First-principles data

Crystal; Case; Method; Remark; Result
amorphous SiO2 with 4.1 OH per nm²; "RuO4 adsorbed on a full inhibitor layer of octylphosphonic acid (bound by OctPO3H2 + OH* → PC8H18O3* + H2O; 4.1 per nm²), 1.45 nm² cell"; transition-state theory on HSE06-D3(BJ)//r²SCAN+rVV10; "not checked against measurements; one patch of a glass that a learned potential made; the slab has a lower form; with estimated vibrations"; "Ea(molecular desorption, 250 °C) in the Arrhenius rate law 0.51 eV; log10 of the molecular desorption rate constant in s⁻¹ at 150 °C 9.3; log10 of the molecular desorption rate constant in s⁻¹ at 250 °C 10.5; log10 of the molecular desorption rate constant in s⁻¹ at 350 °C 11.3"
amorphous MoO3 with an OH density of 4.1 nm⁻², as a model of native Mo oxide; acetic acid adsorbed, simulation cell cross-section 1.46 nm²; transition-state theory on HSE06-D3(BJ)//r²SCAN+rVV10; "not checked against measurements; one patch of a glass that a learned potential made"; "Ea(molecular desorption, 250 °C) in the Arrhenius rate law 0.83 eV; log10 of the molecular desorption rate constant in s⁻¹ at 150 °C 7.6; log10 of the molecular desorption rate constant in s⁻¹ at 250 °C 9.6; log10 of the molecular desorption rate constant in s⁻¹ at 350 °C 10.8; log10 of the molecular desorption rate constant in s⁻¹ at 450 °C 11.7"
amorphous TiO2 surface with an OH density of 4.1 nm⁻²; "H2O adsorbed on a full inhibitor layer of 3-hexyne (bound by hexyne + H* → C6H11*; 2.7 per nm²), simulation cell cross-section 1.46 nm²"; transition-state theory on HSE06-D3(BJ)//r²SCAN+rVV10; "r2SCAN+rVV10 missed its lab check on layers' densities and losses; one patch of a glass that a learned potential made"; "Ea(molecular desorption, 250 °C) in the Arrhenius rate law 0.67 eV; log10 of the molecular desorption rate constant in s⁻¹ at 150 °C 8.2; log10 of the molecular desorption rate constant in s⁻¹ at 250 °C 9.8; log10 of the molecular desorption rate constant in s⁻¹ at 350 °C 10.8; log10 of the molecular desorption rate constant in s⁻¹ at 450 °C 11.5"
β-Si3N4(0001) with 6.0 OH/nm² and 6.0 NH/nm²; butanethiol adsorbed, simulation cell cross-section 1.50 nm²; transition-state theory on ωB97M-V//r²SCAN+rVV10; "not checked against measurements; the slab has a lower form"; "Ea(molecular desorption, 250 °C) in the Arrhenius rate law 0.53 eV; log10 of the molecular desorption rate constant in s⁻¹ at 150 °C 10.6; log10 of the molecular desorption rate constant in s⁻¹ at 250 °C 11.9; log10 of the molecular desorption rate constant in s⁻¹ at 350 °C 12.7"
clean TiN(100) surface; (tert-butyl)(dimethylamino)dimethylsilane adsorbed, simulation cell cross-section 1.16 nm²; transition-state theory on r²SCAN+rVV10; not checked against measurements; "Ea(molecular desorption, 250 °C) in the Arrhenius rate law 0.99 eV; log10 of the pre-exponential for desorption of the adsorbed molecule without reaction, in s⁻¹, at 250 °C 19.6; log10 of the molecular desorption rate constant in s⁻¹ at 150 °C 7.8; log10 of the molecular desorption rate constant in s⁻¹ at 250 °C 10.1; log10 of the molecular desorption rate constant in s⁻¹ at 350 °C 11.6; log10 of the molecular desorption rate constant in s⁻¹ at 450 °C 12.7"
clean (110) facet of W; SiH2I2 adsorbed, simulation cell cross-section 1.13 nm²; transition-state theory on rev-vdW-DF2//r²SCAN+rVV10; "this method missed its lab check on desorption; a lower, reacted state exists"; "Ea(molecular desorption, 250 °C) in the Arrhenius rate law 3.29 eV; log10 of the molecular desorption rate constant in s⁻¹ at 150 °C -21.7; log10 of the molecular desorption rate constant in s⁻¹ at 250 °C -14.1; log10 of the molecular desorption rate constant in s⁻¹ at 350 °C -9.1; log10 of the molecular desorption rate constant in s⁻¹ at 450 °C -5.4"
amorphous Al2O3 surface with an OH density of 7.2 nm⁻²; "MoO2Cl2 adsorbed on a full inhibitor layer of trichloro(propyl)silane (bound by Si(nPr)Cl3 + H* → SiC3H7Cl2* + HCl; 2.7 per nm²), simulation cell cross-section 1.11 nm²"; transition-state theory on rev-vdW-DF2//r²SCAN+rVV10; "not checked against measurements; one patch of a glass that a learned potential made; the slab has a lower form; with estimated vibrations"; "Ea(molecular desorption, 400 °C) in the Arrhenius rate law 0.47 eV; log10 of the molecular desorption rate constant in s⁻¹ at 250 °C 11.8; log10 of the molecular desorption rate constant in s⁻¹ at 400 °C 12.9"
clean (110) facet of Mo; "MoO2Cl2 adsorbed on a full inhibitor layer of trichloro(propyl)silane (bound by Si(nPr)Cl3 → SiC3H7* + 3 Cl*; 2.0 per nm²), less one molecule per cell,, simulation cell cross-section 1.54 nm²"; transition-state theory on optB88-vdW//r²SCAN+rVV10; "not checked against measurements; the inhibitors move aside, over an unknown barrier; the reference layer relaxed to a lower form; with estimated vibrations"; "Ea(molecular desorption, 400 °C) in the Arrhenius rate law 3.52 eV; log10 of the molecular desorption rate constant in s⁻¹ at 250 °C -15.8; log10 of the molecular desorption rate constant in s⁻¹ at 400 °C -8.2; log10 of the molecular desorption rate constant in s⁻¹ at 550 °C -3.4"
clean (0001) facet of Ru; "tricarbonyl(1,3-cyclohexadiene)ruthenium adsorbed on a full inhibitor layer of pyridine (bound by pyridine → pyridine*; 2.5 per nm²), less one molecule per cell,, simulation cell cross-section 1.57 nm²"; transition-state theory on r²SCAN+rVV10; "not checked against measurements; with estimated vibrations"; "Ea(molecular desorption, 250 °C) in the Arrhenius rate law 4.04 eV; log10 of the pre-exponential for desorption of the adsorbed molecule without reaction, in s⁻¹, at 250 °C 20.9; log10 of the molecular desorption rate constant in s⁻¹ at 150 °C -27.2; log10 of the molecular desorption rate constant in s⁻¹ at 250 °C -18.0; log10 of the molecular desorption rate constant in s⁻¹ at 350 °C -11.8"
amorphous HfO2 with 6.7 OH per nm²; "bis(cyclopentadienyl)dimethylhafnium adsorbed on a full inhibitor layer of acetylacetone (enol) (bound by Hacac + OH* → C5H7O2* + H2O; 3.3 per nm²), 1.19 nm² cell"; transition-state theory on r²SCAN+rVV10; "not checked against measurements; one patch of a glass that a learned potential made; with estimated vibrations"; "Ea(molecular desorption, 250 °C) in the Arrhenius rate law 0.53 eV; log10 of the pre-exponential for desorption of the adsorbed molecule without reaction, in s⁻¹, at 250 °C 17.8; log10 of the molecular desorption rate constant in s⁻¹ at 150 °C 11.5; log10 of the molecular desorption rate constant in s⁻¹ at 250 °C 12.7"
clean (111) facet of Cu; tris(dimethylamino)silane adsorbed, simulation cell cross-section 0.88 nm²; transition-state theory on r²SCAN+rVV10; -; "Ea(molecular desorption, 250 °C) in the Arrhenius rate law 1.08 eV; log10 of the pre-exponential for desorption of the adsorbed molecule without reaction, in s⁻¹, at 250 °C 19.0; log10 of the molecular desorption rate constant in s⁻¹ at 150 °C 6.1; log10 of the molecular desorption rate constant in s⁻¹ at 250 °C 8.6; log10 of the molecular desorption rate constant in s⁻¹ at 350 °C 10.3; log10 of the molecular desorption rate constant in s⁻¹ at 450 °C 11.4"
Cu2O(100) with a bridging OH density of 5.6 nm⁻², as a model of the native oxide on Cu; "tricarbonyl(trimethylenemethane)ruthenium adsorbed on a full inhibitor layer of bis(dimethylamino)dimethylsilane (bound by SiMe2(NMe2)2 + H* → SiC4H12N* + C2H7N; 1.4 per nm²), less one molecule per cell,, simulation cell cross-section 1.43 nm²"; transition-state theory on optB88-vdW//r²SCAN+rVV10; "not checked against measurements; with estimated vibrations"; "Ea(molecular desorption, 250 °C) in the Arrhenius rate law 0.71 eV; log10 of the molecular desorption rate constant in s⁻¹ at 150 °C 9.1; log10 of the molecular desorption rate constant in s⁻¹ at 250 °C 10.8; log10 of the molecular desorption rate constant in s⁻¹ at 350 °C 11.8"
NH2/NH3-terminated AlN(0001), with NH2 on 3/4 and NH3 on 1/4 of the topmost Al atoms; tricarbonyl(trimethylenemethane)ruthenium adsorbed, simulation cell cross-section 1.00 nm²; transition-state theory on optB88-vdW//r²SCAN+rVV10; "not checked against measurements; the polar slab has an unscreened field"; "Ea(molecular desorption, 250 °C) in the Arrhenius rate law 0.52 eV; log10 of the molecular desorption rate constant in s⁻¹ at 150 °C 10.7; log10 of the molecular desorption rate constant in s⁻¹ at 250 °C 11.9; log10 of the molecular desorption rate constant in s⁻¹ at 350 °C 12.7"
hydroxylated monoclinic ZrO2(-111) with 4.5 bridging OH nm⁻²; "tricarbonyl(trimethylenemethane)ruthenium adsorbed on a full inhibitor layer of trimethoxy(propyl)silane (bound by Si(nPr)(OMe)3 + H* → SiC5H13O2* + CH4O; 2.3 per nm²), less one molecule per cell,, simulation cell cross-section 1.33 nm²"; transition-state theory on ωB97M-V//r²SCAN+rVV10; "not checked against measurements; with estimated vibrations"; "Ea(molecular desorption, 250 °C) in the Arrhenius rate law 1.16 eV; log10 of the molecular desorption rate constant in s⁻¹ at 150 °C 3.0; log10 of the molecular desorption rate constant in s⁻¹ at 250 °C 5.7; log10 of the molecular desorption rate constant in s⁻¹ at 350 °C 7.4"
clean (111) facet of Pt; "tetrakis(dimethylamido)hafnium adsorbed on a full inhibitor layer of aniline (bound by aniline → aniline*; 1.8 per nm²), less one molecule per cell,, simulation cell cross-section 1.67 nm²"; transition-state theory on rev-vdW-DF2//r²SCAN+rVV10; "not checked against measurements; with estimated vibrations"; "Ea(molecular desorption, 250 °C) in the Arrhenius rate law 1.96 eV; log10 of the molecular desorption rate constant in s⁻¹ at 150 °C -0.5; log10 of the molecular desorption rate constant in s⁻¹ at 250 °C 4.0; log10 of the molecular desorption rate constant in s⁻¹ at 350 °C 7.1"